DFT (r2SCAN) predicts that dissolved Cr in IrSi in Pnma (rich limits set by the pure elements or spontaneous vacancies, ignoring other compounds) (remark: this method missed its lab check) has a Q (V_Ir mechanism, equilibrium, Ir-rich, from the most stable site) of 4.86 eV and a Si-rich equilibrium activation enthalpy of diffusion via V_Ir, with its most stable site as the zero of energy of 3.37 eV.